Calculated properties

Si(001)–SiO2 interface model 2, O atom (bonded to 2 Si at 1.61 to 1.63 Å with an angle of 140°; 1.9 Å from the defect's centre; 0.3 Å into the amorphous SiO2 from the interface) at an O vacancy with added H (charge +1; 1.3 Å into the Si from the interface) in a stack | r2SCAN ΔSCF on HSE06 geometries (remark: atoms' shifts narrowly missed their lab check; one small model of the interface) | defect-induced shift in the O 1s binding energy of the same atom: 0.68 eV